First-principles data

## triclinic TiAgF₆ [#2], neutral fluorine vacancy (site 1 of 3), supercell size: 32 atoms
HSE06 hybrid DFT results
calculated widest gap in the density of states around E_F: 2.655 eV
calculated occupied-unoccupied gap: 0.301 eV
total spin magnetic moment of the cell: 3 μB
largest atomic spin magnetic moment: 0.697 μB